Computed values

ZrTiSeS₃O₂, 2D form; DFT (LDA); calculated VBM–CBM gap 0.58 eV
TaSiCSn (space group Pmm2), -1.6% biaxial strain in the (001) plane; PET-OMat-S (machine-learned potential); volume 16.7 Å³/atom